| Crystal | Case | Method | Remark | Result |
|---|---|---|---|---|
| an O vacancy with added H near the interface of amorphous HfO2 on amorphous In3GaZn2O8 | 0.1 Å into the amorphous HfO2 from interface 1 | HISS | one site in one model; the defect moves or rebonds away from this site; a lower structure may be missing; the passivant doesn't stay bonded at the defect; includes a wider rearrangement of the stack; not checked against measurements | E_reaction (passivation, H₂ reservoir) at E_F = E_midgap of amorphous In₃GaZn₂O₈, negative for exothermic -1.91 eV |
| O vacancy with added 2 H near the interface of Hf0.5Zr0.5O2/SiO2 on Si(001) | 0.1 Å into the amorphous Hf0.5Zr0.5O2 from interface 2, the first interface of SiO2 with Hf0.5Zr0.5O2 | HSE | one site in one model; the defect moves or rebonds away from this site; includes a wider rearrangement of the stack; a lower state of another sort isn't counted; a lower structure may be missing; not checked against measurements | passivation reaction energy referenced to molecular H₂ (E_F at Si mid-gap, negative = exothermic) -0.64 eV |
| C on Ga's site with added H near the interface of Si3N4 on the polar faces of GaN | 0.5 Å into the GaN from interface 1, the Ga face, (0001), of GaN against Si3N4 | r²SCAN | one site in one model; not checked against measurements | passivation energy ΔE_pass w.r.t. molecular H₂ at E_F − E_VBM = E_g/2 in GaN (< 0 if exothermic) -0.93 eV |
| an As vacancy with added H near the interface of Al2O3 on cation-terminated In0.5Ga0.5As(001) | 4.9 Å into the In0.5Ga0.5As from interface 1, the upper cation-terminated (001) face of In0.5Ga0.5As against Al2O3 | HSE | one site in one model; includes a wider rearrangement of the stack; not checked against measurements | passivation energy ΔE_pass w.r.t. molecular H₂ at E_F − E_VBM = E_g/2 in In₀.₅Ga₀.₅As (< 0 if exothermic) -0.08 eV |